First-principles data

the reaction RhF6(g) + 5 SiH2I2(g) → RhSi(s) + 3/2 SiF4(g) + 5/2 SiI4(g) + 5 H2(g) | optB88-vdW//rev-vdW-DF2 (remark: this method missed its lab check, putting depositions too far uphill) | electronic energy of reaction -16.62 eV | Gibbs reaction energy at 200 °C, all gases at 1 bar each -17.78 eV | Gibbs reaction energy at 300 °C, all gases at 1 bar each -18.00 eV | Gibbs reaction energy at 400 °C, all gases at 1 bar each -18.22 eV
ceria (ceric oxide), Si in an interstitial position (Si_i), under the most favourable growth conditions for the dopant, Δμ_Si = -2.89 eV relative to the elemental phase | r2SCAN with HSE06 band edges (remark: a lower state may be missing; an unsure finite-size correction; not checked against measurements) | defect formation energy at the valence band maximum (q = +4) -6.97 eV | defect formation energy E^f for a mid-gap Fermi level 0.29 eV
freestanding (100)-oriented tetragonal HfO2 (P42/nmc) thin film with a thickness of 8 cation layers, Miller indices based on a 3.6 × 3.6 × 5.2 Å unit cell, replacement of 3 O with 2 N, 1 such per 37 Å² cell on each surface | PBEsol on r2SCAN+rVV10 geometries (remark: not checked against measurements; it may have no barrier to the lower form; rough, as the bare film leaves this phase; only metastable) | reaction energy per 3 O replaced by 2 N in the bare film, consuming NH3 and releasing H2O (negative if favorable) 4.637 eV
intermetallic WBe12 (space group No. 139), r2SCAN-relaxed structure | r2SCAN+SOC + Boltzmann transport with a constant mean free path (remark: the same calculation in r2SCAN missed its lab check) | 295 K Hall concentration (unsigned, from the mean Hall coefficient) 7.57 ×10²² cm⁻³ | Hall mobility per nm of mean free path at 295 K 0.335 cm²/(V s)
single gas-phase pair of neutral V and Nb atoms, lowest-energy electronic solution found | scalar-relativistic r2SCAN | energy of the HOMO with the atoms 0.25 Å apart -5.78 eV | energy of the HOMO with the atoms 0.3 Å apart -5.54 eV | energy of the HOMO with the atoms 0.35 Å apart -5.05 eV | energy of the HOMO with the atoms 0.4 Å apart -3.94 eV | energy of the HOMO with the atoms 0.45 Å apart -4.92 eV | energy of the HOMO with the atoms 0.5 Å apart -3.79 eV
bare (111) face of copper, reaction HfCp(NMe2)3 → C11H22HfN3* + H* (by C-H scission; HfCp(NMe2)3 = (cyclopentadienyl)tris(dimethylamido)hafnium) at a full inhibitor layer of 3-hexyne (bound by hexyne → C6H9* + ½ H2; 2.7 per nm²), in-plane cell area 1.48 nm², pressure of the gas 10 Pa | transition-state theory on r2SCAN+rVV10 (remark: not checked against measurements; an unconfirmed saddle; the inhibitors move aside, over an unknown barrier; with estimated vibrations) | Arrhenius activation energy of the reaction from the adsorbed state at 250 °C 1.55 eV | base-10 logarithm of the Arrhenius A factor for reaction from the adsorbed precursor state in s⁻¹ at 250 °C 12.7 | log10 of the surface reaction rate constant relative to the adsorbed state, k in s⁻¹, T = 250 °C -2.2 | log10 of the reactive sticking coefficient at 250 °C -14.2
CH3C adlayer on Si-terminated CoSi2(111), 1.12 nm² of surface per periodic cell | rev-vdW-DF2 (remark: not checked against measurements) | average formation energy per adsorbate at a coverage of 0.9 nm⁻², relative to gas-phase CH4 and H2 2.39 eV
bare Ru(0001), tetrakis(dimethylamido)hafnium adsorbed on a full inhibitor layer of bis(dimethylamino)dimethylsilane (bound by SiMe2(NMe2)2 → SiC6H17N2* + ½ H2; 1.9 per nm²), less one molecule per cell,, 1.57 nm² cell, gas at 10 Pa | transition-state theory on optB88-vdW//r2SCAN+rVV10 (remark: not checked against measurements; with estimated vibrations) | log10 of the equilibrium fractional coverage by the intact molecule at 250 °C, ignoring reactions -3.1
indium metal (space group No. 139), body-centred tetragonal structure, in tension along [110], other stresses relaxed | r²SCAN (remark: in r2SCAN the structure is unstable, or nearly so, even before it's strained; past the peak, where the crystal may have given way) | ε_trans (⊥ load, ⊥ [001]) at ε_axial = +2.8% 0.2 %
rutile TiO2 with 2 Ti replaced by La and 1 oxygen vacancy in a supercell of 8 formula units, lowest-energy site configuration examined, film of (001) orientation biaxially strained to -2%, P1 space group, axes as in ideal rutile with b ≥ a, single domain at 0 K with the cell held fixed | GGA-PBEsol (remark: the same calculation in r2SCAN+rVV10 missed its lab check; the rutile cell is partly reconstructed; undoped rutile TiO2 comes out much too soft) | secant permittivity along the film normal between ±1 MV/cm 27.3 | induced polarization along the film normal at E = 1 MV/cm (stiffer bias polarity) 2.32 μC cm⁻² | capacitive energy density at 1 MV/cm (E ⊥ film plane, stiffer bias direction) 1.15 J/cm³
La atom inserted into amorphous SiO2, energetically preferred site of each cell, arithmetic mean over cells | r²SCAN (remark: not checked against measurements; a learned potential made the glass) | (3+/+) defect level above the top of the valence band 2.48 eV | (+/0) defect level above the top of the valence band 4.77 eV
β-gallium sesquioxide (space group No. 12), N dopant on an O site paired with a Ga vacancy (N_O–V_Ga), ground-state configuration in each charge state | DD-r2SCAN (remark: not checked against measurements) | relaxation volume at charge +4, Fermi level at the top of the valence band 3.9 Å3 | charge-state +4 relaxation volume, Fermi level pinned to the conduction band edge 32.6 Å3 | biaxial strain coefficient of the formation energy ((001) plane, tensile strain positive) in charge state +4, Fermi energy at the valence-band maximum 10 meV/% | slope of defect formation energy vs. tensile strain, uniaxial stress along [100], charge +4, Fermi level at the valence band edge -26 meV/%
gas-phase reaction Al(hfac)(CH3)2 → Al(hfac)(CH3) + CH3, hfac: hexafluoroacetylacetonate | optB88-vdW//PBE0-D3(BJ) (remark: not checked against measurements) | reaction enthalpy ΔrH at T = 298 K 249.3 kJ mol⁻¹
Rh (space group Fm-3m), Mo on Rh's site at the intrinsic stacking fault on (111) | r²SCAN (remark: this method missed its lab check) | change in fault energy per 1% of sites, estimated for a dilute random solid solution -15.1 mJ/m²
silicon monovacancy near the interface of HfO2 with the (001) face of silicon, 8.5 Å into the Si from interface 1, the upper (001) face of Si against HfO2, at a site bonded to 4 Si, Fermi level at the VBM of Si, against Si | HISS (remark: one site in one model; not checked against measurements) | defect formation energy in charge state +2 4.24 eV | defect formation energy in charge state +1 4.17 eV | defect formation energy in charge state 0 4.79 eV | defect formation energy in charge state -2 7.04 eV
Si4O5N2/Si(001) interface, O atom (bonded to 2 Si at 1.67 to 1.70 Å with an angle of 151°; 1.4 Å from the defect's centre; 0.1 Å into the Si from the interface) at a Si vacancy (charge 0; 0.6 Å into the Si from the interface) in a stack | r2SCAN ΔSCF on HSE06 geometries (remark: atoms' shifts narrowly missed their lab check; one small model of the interface; atoms move off their sites) | O 1s core-level shift relative to the same atom in the defect-free structure -0.13 eV
amorphous In-Ga oxide (In:Ga = 1:5), Ga atom (bonded to 5 O at 1.83 to 2.04 Å), defect-free, quenched sample 2 | r2SCAN with semicore states (remark: such values missed their lab check; a learned potential made the glass) | C_Q(⁷¹Ga) -19.1 MHz
intermetallic TiNi2Cu (space group No. 59), DFT-r2SCAN optimised structure, a0 < c0 < b0 | GGA-PBEsol | ⟨vF⟩ 4.03 ×10⁵ m/s
Al3Lu (space group Pm-3m), antisite disorder, long-range order parameter 0.00, where 1 is ordered and 0 random, atoms at rest, averaged over directions | PBEsol + Kubo-Greenwood (remark: not checked against measurements; the lattice partly rebuilt itself on relaxing; a cell changed shape, which a film might not allow) | residual resistivity ρ0 102 micro-ohm cm
an isolated pair of neutral Ni and Tl atoms, lowest electronic state found, relative to the separate atoms | scalar-relativistic ωB97M-V (remark: not checked against measurements) | interatomic potential energy U(r) at r = 0.35 Å 7991.8 eV | interatomic potential energy U(r) at r = 0.4 Å 5457.2 eV | interatomic potential energy U(r) at r = 0.45 Å 3856.1 eV | interatomic potential energy U(r) at r = 0.5 Å 2780.7 eV | interatomic potential energy U(r) at r = 0.6 Å 1472.8 eV | interatomic potential energy U(r) at r = 0.7 Å 815.9 eV
amorphous-phase In2O3, In atom (bonded to 5 O at 2.06 to 2.24 Å), defect-free, melt-quenched sample 2 | r2SCAN with semicore states (remark: such values missed their lab check, which had only other elements; a learned potential made the glass) | ¹¹⁵In C_Q 200 MHz
interstitial H in amorphous In-Ga-Zn oxide (In:Ga:Zn = 3:1:2), 168-atom sample no. 3, Fermi level at the conduction band minimum, against ½H2 | HISS (remark: a learned potential made the glass; the activation energy is too high, to judge by measurements; corrected for the glass's own relaxation) | ΔEf(min) + ΔEm(long-range) for charge state +1 0.50 eV
SiO2/Ge(001) interface, mean line of the regular Si atoms inside the amorphous SiO2 in a stack | r2SCAN ΔSCF on HSE06 geometries (remark: one small model of the interface) | Si 2p binding energy relative to the Ge valence band maximum, calibrated to one experimental peak 103.20 eV
tantalum(III) nitride (space group No. 187), WC-type crystal, [0001] compressive loading, cell otherwise free to relax | r²SCAN | length of the most stretched Ta–N bond at 0% compressive strain 2.226 Å | length of the most stretched Ta–N bond at 0.8% compressive strain 2.220 Å | length of the most stretched Ta–N bond at 2% compressive strain 2.212 Å | length of the most stretched Ta–N bond at 4% compressive strain 2.199 Å | length of the most stretched Ta–N bond at 6% compressive strain 2.186 Å | length of the most stretched Ta–N bond at 8% compressive strain 2.174 Å
Nb3B4 (niobium boride) (space group No. 71), crystal structure from r²SCAN, cell edges a, b, c in order of increasing length | r²SCAN | Sharvin conductance per unit area through the (001) plane 0.620 ×10¹⁵ S/m² | Sharvin conductance per unit area through the (100) plane 0.813 ×10¹⁵ S/m² | Sharvin conductance per unit area through the (010) plane 0.721 ×10¹⁵ S/m² | Sharvin conductance per unit area through the (110) plane 0.730 ×10¹⁵ S/m² | Sharvin conductance per unit area through the (101) plane 0.806 ×10¹⁵ S/m² | Sharvin conductance per unit area through the (011) plane 0.717 ×10¹⁵ S/m²
titanium monoaluminide (space group No. 123), 1/2[1-10](111) slip, 2% in-plane biaxial compression | LDA on r2SCAN geometries (remark: not checked against measurements) | unstable stacking energy, atoms relaxed only perpendicular to the fault plane 935 mJ/m²
metathesis reaction HfI4(g) + SiH3N(CH3)2(g) → Hf(N(CH3)2)I3(g) + SiH3I(g) | r2SCAN-D4//ωB97X-D3(BJ) (remark: not checked against measurements) | enthalpy change of the reaction at 298 K 11.5 kJ mol⁻¹
MoO(C6H6) adsorbed on Mo(110) precovered with 10.7 O per nm², 1.12 nm² cell | r2SCAN+rVV10//rev-vdW-DF2 (remark: the same calculation in rev-vdW-DF2 missed its lab check on clean surfaces; the layer rearranges into a higher form than its reference, and a lower one may exist; the layer has a lower arrangement that the search missed) | ΔEf [Mo(s), CH4(g), H2O(g), H2(g) reference] 5.08 eV
P_S–V_S complex with the vacancy across the layer in free-standing monolayer 2H-MoS2 | r2SCAN+rVV10+SOC (remark: such values missed their lab check) | (+/0) defect level above the top of the valence band 0.02 eV | (+/0) defect level below the bottom of the conduction band 1.71 eV | vacuum-aligned ε(+1/0) -6.11 eV | (0/-) defect level above the top of the valence band 0.92 eV | (0/-) defect level below the bottom of the conduction band 0.81 eV | vacuum-aligned ε(0/-1) -5.20 eV
C DB backed by three Si atoms near the interface of SiO2 with the polar faces of 4H-SiC, interface model 3, 0.8 Å into the 4H-SiC from interface 2, the C face, (000-1), of 4H-SiC against SiO2, total charge +1, reaction: C-H → bare C + H in a nearby bond | r2SCAN + harmonic transition-state theory (remark: one path at one site in one model; the bonds that change differ from those named; only H's modes are counted; no tunnelling; the same calculation in HSE06 missed its lab check) | factor by which the reverse reaction is faster with hydrogen than with deuterium at 125 °C 3.0 | factor by which the reverse reaction is faster with hydrogen than with deuterium at 400 °C 2.0
amorphous oxide of In and Zn in the atomic ratio 1:1, O atom (bonded to 3 In and 2 Zn; to 2 In and 2 Zn without the defect; 3.39 Å from the defect) at an O vacancy holding one H (charge +1; as H on metal; the missing O was bonded to 2 In and 1 Zn; nearest metals In at 2.0 Å, Zn at 2.1 Å, In at 2.2 Å, In at 3.1 Å and Zn at 3.7 Å) | HSE06 on r2SCAN geometries (remark: such values missed their lab check; a learned potential made the glass; the sign means little, as η is near 1) | ¹⁷O C_Q 1.42 MHz
perovskite LaAlO3, (111) film at 0% biaxial strain, space group C2/c, pseudocubic axes a ≤ b ≤ c | GGA-PBEsol (remark: the same calculation in PBEsol on the r2SCAN+rVV10 structure missed its lab check) | electronic dielectric constant along a 4.72 | b-axis optical permittivity 4.79 | c-axis electronic dielectric constant 4.79